First-principles data

K2LiF3 [C2/c] by HSEsol (remark: doubtful: it includes the strain energy of another functional's geometry) -> mixing enthalpy with respect to Fm-3m KF and Fm-3m LiF 117.0 meV atom⁻¹